Compound; Space group; Method; Remark; Energy of formation [eV per atom]
CdPd5P; P4/mmm; r2SCAN meta-GGA; -; -0.5
Hf5Zn; P-62m; OFR2; -; 0.0
BaSrF2; R-3m; r2SCAN-L; -; -3.0
InAl3AsSb3; R3m; r2SCAN+rVV10; -; -0.3
In2Al3As5; I-4m2; TPSS; doubtful: it includes the strain energy of another functional's geometry; -0.4
CsBrCl2; R-3m; OFR2; -; -1.3
Zn5MgSe4Te2; P3m1; PET-OMat-S (machine-learned potential); -; -0.7
Al2Co2Si; P-3m1; DFT (PBEsol); -; -0.6
CaPbTe2; R-3m; RPA@r2SCAN; -; -1.1
Zn4CuY; R3m; DFT (PBEsol); -; -0.2
ZnBeS2; Pmc21; r2SCAN+SOC; -; -1.1
CuY2O2; I4/mmm; DFT (PBEsol); -; -2.3